Simulation summary

ordered Hf0.5Zr0.5Cl4 in P2, monoclinic by r²SCAN+D3(BJ) => mixing enthalpy with respect to P2/c ZrCl4 and P2/c HfCl4 -0.111 meV atom⁻¹